Calculated properties

With HSE06 hybrid DFT, we obtain for a slab model of the (100) surface of Al2AuLaPt (≈9-Å-thick layer with the outermost Al substituted by Cd, indices in the ordered crystal's lattice basis) a workfunction of 3.82 eV.

With DFT (PBEsol), we obtain for N6Zn (space group No. 5) a unit-cell parameter a of 11.04 Å, a unit-cell parameter b of 5.579 Å and a c-axis length of 7.108 Å.

With HSE06+D3(BJ), we obtain for Ga_Mo in 2H-MoSe2 (space group No. 194) (1 of 8 replaced) (remark: doubtful) a total magnetic moment per cell of 1 μ_B.

With HSE06 hybrid DFT, we obtain for a (101) film of Hf2Ni2Ga (about 12 Å thick (on the ordered crystal's own axes), with Pt for the outermost Ni) a workfunction of 3.62 eV.

Calculations on the (100) AgFPoRa surface (space group No. 129) (4.7 Å thick film) with HSE06 hybrid DFT yield a computed E_g^dir of 1.287 eV.

With r2SCAN meta-GGA, we obtain for Zr_Ta in Ca2O7Ta2 (space group No. 12) (1 of 6 replaced) a total magnetic moment per cell of 1 μ_B and a highest spin magnetic moment among all atomic sites of 0.406 μ_B.

Calculations on CN3Ti4 (space group No. 65) with M06-SX yield a mean density of states in a window of roughly ±0.4 eV centred on E_F of 0.260 states/eV per atom.

Calculations on Mo2Nb2TaW4 (space group No. 12) with HSE06 hybrid DFT yield a computed energy band gap of 0.00 eV.

Calculations on the (010) surface of Nb5Te (space group Cmmm) (6.9 Å film) with r2SCAN+SOC yield a mean density of states in a window of roughly ±0.2 eV centred on E_F of 1.055 states/eV per atom.

Calculations on c-S2Ti with r2SCAN meta-GGA yield a unit-cell parameter a of 9.810 Å.

Calculations on V_Zr^{0} in P2ScZr (space group No. 166) (52-atom simulation cell, with respect to the elemental phases) with HSE06 hybrid DFT (remark: doubtful: it includes the strain energy of another functional's geometry) yield an E_form of 4.08 eV.

Calculations on V_La^{0} in CsLaTe2 (space group No. 166) (28-atom simulation cell, with respect to the elemental phases) with r2SCAN meta-GGA yield an E_form of 8.20 eV.